Formula, System, Method, d(Zn–Cl) for the bond formed by the reaction [Å], Zn-Cl MBO (bond formed on reaction)
product complex (PC) for the ligand exchange Nb(CH₃)₃Cl₂(g) + Zn(C₂H₅)₂(g) → Nb(C₂H₅)(CH₃)₃Cl(g) + Zn(C₂H₅)Cl(g), total electron spin 0, ωB97X-D3(BJ), 2.29, 0.56